First-principles data

According to HISS, interstitial H near the interface of nitrided SiO2 on 4H-SiC(11-20) (4.9 Å into the amorphous SiO2 from interface 2, bonded to 1 O at charge +1, bonded to 1 Si at charge -1) (remark: one site in one model; a metastable level in HSE06; its depth differs with its charge; the same calculation in HSE06 missed its lab check) has a position of the 0/-1 charge transition level relative to the valence-band maximum of 4H-SiC of 2.04 eV.
According to hybrid DFT (HSE06), a Si vacancy near the interface of Al2O3 on 4H-SiC(0001) (1.4 Å into the 4H-SiC from interface 2, the C face, (000-1), of 4H-SiC against Al2O3, at a site bonded to 4 C) (remark: one site in one model; a metastable level; the defect moves or rebonds away from this site; includes a wider rearrangement of the stack; not converged with the cell's size; this method missed its lab check) has a position of the +2/+1 charge transition level relative to the valence-band maximum of 4H-SiC of 3.01 eV, a +2/+1 transition level below the CBM of 4H-SiC of 0.13 eV, a +2/+1 CTL referenced to the VBM of amorphous Al₂O₃ of 5.48 eV and a depth of the (+2/+1) defect level below the conduction band edge of amorphous Al₂O₃ of -0.05 eV.